Compound & Symmetry & System & Theory & Remark & Principal component of A(¹⁷⁷Hf) with the smallest absolute value [MHz] & ¹⁷⁷Hf A-tensor eigenvalue of intermediate magnitude [MHz] & ¹⁷⁷Hf principal hyperfine coupling constant (largest in magnitude) [MHz] \\
\hline
monoclinic HfO2 & P21/c & Y on Hf's site next to interstitial H, charge +1, spin 1/2, about C1 symmetry, nucleus: Hf with 7 O at 2.04 to 2.23 Å, 2.14 Å from the atom with the most spin & HSE & the isotropic part lacks core polarization & -16.9 & -17.9 & -19.7 \\
ordered Hf0.5Zr0.5O2 & Pc & Ga_Hf–W_Hf complex, polar orthorhombic phase, Hf and Zr in alternate (001) planes, charge -2, spin 3/2, about C1 symmetry, nucleus: Hf with 7 O at 2.04 to 2.26 Å, 3.43 Å from the atom with the most spin & HSE & hardly checked against measurements for such a metal; the isotropic part lacks core polarization & 4.07 & 4.34 & 4.78 \\